[r2SCAN+rVV10 on rescaled r2SCAN geometries] OsAl in No. 221, bound B–vacancy pair, with the vacancy on the Al site,, B neighbouring 8 Os and 6 Al, vacancy creation included, B from B₂H₆ precursor giving off H₂, Al removed to its elemental phase (remark: not checked against measurements): dissolution energy neglecting zero-point vibrations = 2.21 eV, heat of solution with the ZPE correction calculated in r2SCAN = 1.81 eV
[r2SCAN with semicore states] amorphous In-Ga-Zn oxide (In:Ga:Zn = 10:1:1), O atom (bonded to 2 In, 1 Ga and 1 Zn at 1.88 to 2.15 Å), defect-free, quenched sample 4 (remark: such values missed their lab check; a learned potential made the glass): ¹⁷O quadrupole coupling constant (C_Q) = 2.39 MHz
[harmonic transition-state theory on rev-vdW-DF2] H-transfer step from adsorbed CH₂CH to the Mo(321) surface, CH₂CH* → CH₂C* + H* (remark: this method missed its lab check on barriers): log10(kf/s⁻¹) at 200 °C = 10.1, log10(kf/s⁻¹) at 300 °C = 10.7, log10(kf/s⁻¹) at 400 °C = 11.1, log10 of the reverse rate constant in s⁻¹ at 300 °C, per site at unit coverages = 5.2
[CCSD(T)//ωB97X-D3(BJ)] gas-phase dissociation MgHEt → MgH + C2H5 (remark: not checked against measurements): D_0 = 2.44 eV
[B2GP-PLYP-D3(BJ)//ωB97X-D3(BJ)] the gas-phase dissociative electron attachment e⁻ + GaMe2(OAc) → GaMe2 + OAc⁻ (remark: not checked against measurements): 0 K thermochemical threshold energy = 1.87 eV
[RPBE//rev-vdW-DF2] the reaction MoOCl3* → MoOCl2* + Cl* on Mo/N-terminated β-Mo2N(001) (remark: it probably has a faster way to split): transition-state energy relative to the adsorbed reactant = 0.39 eV, transition-state energy relative to the gas-phase reactant = -3.29 eV
[r2SCAN on r2SCAN+rVV10 geometries] NiSi(010) (clean surface, Pnma indexing, b = shortest axis), C atom (bonded to H, 2 C and Ni; one of 8 alike) of intact adsorbed NiCp2, adsorbed at a surface density of 0.89 × 10¹⁴ per cm² (remark: the thin slab distorts; the surface is metastable, as it has a lower form; partly dissociated, with a bond stretched by over 18%): ground-state Bader charge of C = -0.12 e, spread of initial-state C 1s binding-energy shifts over like sites (maximum minus minimum) = 0.60 eV
[HSE06 on r2SCAN+rVV10 geometries] ZrO₂ (polar orthorhombic, No. 29) doped with Sc and Nb on 3.12% and 3.12% of the cation sites respectively, zero pressure, single Zr₃₀ScNbO₆₄ SQS realization, uniform (no nucleation or domain walls) switching via Pbcm with through-plane O displacement past the cations (remark: not checked against measurements): polarisation switching barrier = 161.6 meV per formula unit
[r2SCAN] GaAs in F-43m, ordered alloy with Be on 1 of 8 Ga sites, neutral Ga7BeAs8 cell of symmetry F-43m, in shear on (111) along [11-2], other stresses relaxed: strain energy at 21% shear strain = 85.7 meV per atom, strain energy at 24.5% shear strain = 112.9 meV per atom, strain energy at 28% shear strain = 142.3 meV per atom, strain energy at 31.5% shear strain = 173.5 meV per atom, strain energy at 35% shear strain = 206.0 meV per atom, strain energy at 38.5% shear strain = 239.2 meV per atom
[LDA on r2SCAN+rVV10 geometries] freestanding rutile-type SnO₂ (P42/mnm) nanosheet with (110) faces and a thickness of 4 cation layers, (2×1) surface cell of 43 Å², 2 HCl adsorbed per side (remark: not checked against measurements): surface energy σ (mean of both faces, relative to the crystal and free HCl at 0 K) = -0.4 J/m², 0 K formation energy E_f relative to bulk rutile (P42/mnm) and HCl(g) = -129.9 meV per cation, mean HCl uptake energy per molecule, relative to the adsorbate-free film (negative if downhill) = -2.325 eV
[r2SCAN molecular dynamics] α-quartz SiO2(0001) with 9.7 geminal silanols per nm², then modified (added HCl: 4.2 per nm²), recoil ejection of H3O from the surface, kick along the outward normal to the group H3O as a whole, which has no covalent bonds to the surface and whose O is outermost, 1.44 nm² cell at 0 K (remark: not checked against measurements): outward E_kin of H₃O after escape (estimate for 7.099 eV recoil) = 0.31 eV, outward E_kin of H₃O after escape (estimate for 9.382 eV recoil) = 2.64 eV
[HISS] defect complex of an oxygen vacancy and an added chlorine atom near the a-HfO₂/a-In₃GaZn₂O₈ heterointerface, a-In₃GaZn₂O₈ side of interface 1, d = 0.5 Å (remark: one site in one model; a lower structure may be missing; not checked against measurements): reaction energy of passivation with Cl₂ as the atomic reservoir, EF at midgap of amorphous In₃GaZn₂O₈ (negative if exothermic) = -1.32 eV, passivation reaction energy with HCl as source and 1/2 H₂ as by-product, EF at mid-gap of amorphous In₃GaZn₂O₈ (negative if exothermic) = -0.30 eV
[HSE06] Tl in Im-3m, r2SCAN structure (remark: the lattice has imaginary phonons at 295 K in one or more functionals): product of bulk resistivity and electron mean free path, ρ₀λ, for constant mean free path = 9.49 ×10⁻¹⁶ Ω m²
[r2SCAN+rVV10] Ga2Cl6 adsorbed on bare Cu(111), coverage 1.14 per nm², intact (remark: partly dissociated, with a bond stretched by over 18%; at best metastable, as a reacted form is lower in r2SCAN+rVV10): adsorption-induced deformation energy of the surface = 0.16 eV, adsorbate deformation energy = 3.99 eV, interaction energy of the deformed adsorbate and surface = -6.68 eV, nonlocal vdW term of the adsorption energy = -0.86 eV
[ωB97M-V/SMD//B3LYP-D4] aqueous etch step in which HF₂⁻ breaks the Si-N bond of Si(OH)₂-NH in silicon nitride modeled as the ring cluster Si(OH)₂NH(SiH₂NH)₃, 3 added explicit waters, c(etchant) = 1 mol/L, associative path instead of the lowest path located (remark: this method missed its lab check; ωB97M-V's Si-N barriers are far below those from measured etch rates): effective activation Gibbs energy at 25 °C (maximum rise above the lowest preceding minimum, reactants included) = 60.5 kJ mol⁻¹
[PBEsol (partly with r2SCAN force constants) + T-matrix and Boltzmann transport] 4H-silicon carbide, point defect Mn_Si, 1×10²⁰ defects per cm³ on Si k sites of the 4H polytype, +1 charge state, 2 unpaired electrons each, excluding scattering by free carriers (remark: the same calculation in r2SCAN missed its lab check on dopants that give free carriers; leaves out scattering by the defect's spin or reorientation; from a small supercell, whose images affect the defect strongly): mean phonon-defect scattering rate at 2 THz (mass perturbation only) = 0.082 ns⁻¹, mean phonon-defect scattering rate at 3 THz (mass perturbation only) = 0.48 ns⁻¹, mean phonon-defect scattering rate at 4 THz (mass perturbation only) = 1.9 ns⁻¹, mean phonon-defect scattering rate at 6 THz (mass perturbation only) = 25 ns⁻¹, mean phonon-defect scattering rate at 8 THz (mass perturbation only) = 83 ns⁻¹, mean phonon-defect scattering rate at 12 THz (mass perturbation only) = 39 ns⁻¹
[r2SCAN-D4//ωB97X-D3(BJ)] dissociation of CHF₂CF₂CHF₂ into CHF₂CFCHF₂ and F in the gas phase, parent molecule: 1,1,2,2,3,3-hexafluoropropane (remark: not checked against measurements): D_0 = 4.85 eV
[r2SCAN] a-InGaZnO₄, O atom (bonded to 2 Ga and 1 Zn; to 1 In, 1 Ga and 2 Zn without the defect; 3.77 Å from the defect) at interstitial H (charge +1; as a hydroxyl; nearest metals Ga at 2.3 Å, Zn at 2.6 Å, In at 2.8 Å, In at 2.9 Å and In at 3.0 Å) (remark: not checked against measurements; a learned potential made the glass; includes a lasting rearrangement of the glass; without the cell's charged background, about 0.2 eV higher per unit of positive charge; with the core hole its sign may differ): initial-state contribution to the O 1s binding energy shift from the average over O atoms in the defect-free film = 0.16 eV, defect-induced initial-state shift in the O 1s binding energy of the same atom = 0.16 eV
[ωB97M-V//ωB97X-D3(BJ)] gas-phase dissociation Sn(O)Me⁺ (rearranged) → SnMe + O⁺ (remark: not checked against measurements): fragmentation energy at 0 K = 12.13 eV
[PBE0-D3(BJ)] the gas-phase reaction S(OiPr)2 → SH(OiPr) + Me2CO (remark: not checked against measurements): enthalpy of activation at 298 K (one step) = 201.2 kJ mol⁻¹, STS − S_reactants at 298 K and 1 bar, single step = 4 J/(mol K)
[PBEsol on r2SCAN geometries] TaN(001)/amorphous Al₂O₃/TaN(001) with an excess of 4.8 O atoms nm⁻², model's 38 Al atoms bonded to four O in the amorphous Al2O3 in a stack (remark: atoms' shifts narrowly missed their lab check; one small model of the interface; the stack has a lower, rebuilt form; the shift's zero is unsure by a few tenths of an eV; the frozen core made Al's shifts 12% off in test molecules): mean Al 2p initial-state CLS with respect to the average line position 3–5.5 Å from the metal in a-Al₂O₃ = -0.17 eV, minimum initial-state Al 2p core-level shift relative to the mean line in amorphous Al₂O₃ 3 to 5.5 Å from the metal = -0.89 eV, maximum initial-state ΔEB(Al 2p) relative to the mean EB at 3–5.5 Å from the metal in amorphous Al₂O₃ = 0.52 eV
[RPBE//rev-vdW-DF2] reaction TaI5(g) + 14 AlH(CH3)2(g) → Al3Ta(s) + 15/2 Al(CH3)3(g) + 2 Al(CH3)2I(g) + 3/2 Al(CH3)I2(g) + 7 H2(g) (remark: this method missed its lab check, putting depositions too far uphill): ΔEel for the reaction = -8.88 eV, Gibbs free energy of reaction at 200 °C and 1 bar partial pressure of each gas = -9.14 eV, Gibbs free energy of reaction at 300 °C and 1 bar partial pressure of each gas = -9.25 eV, Gibbs free energy of reaction at 400 °C and 1 bar partial pressure of each gas = -9.36 eV
[DD-PBE0 on r2SCAN geometries] an extra Sn atom in fluorosilicate glass (SiOF) with 7% F, charge +1, Fermi level at mid-gap, mean over cells' lowest sites (remark: not checked against measurements; the glass is a bond-switching model): E_sol (ref. free Sn atom) = -1.36 eV
[rev-vdW-DF2] BuPO3H2 adsorbed on TiN(111), with a full layer of O in the places of the next N, molecularly adsorbed at 0.68 per nm² (remark: an idealized termination; at best metastable, as a reacted form is lower in r2SCAN+rVV10; a bond of the surface opens): shortest O-Ti bond length between adsorbate and surface = 1.92 Å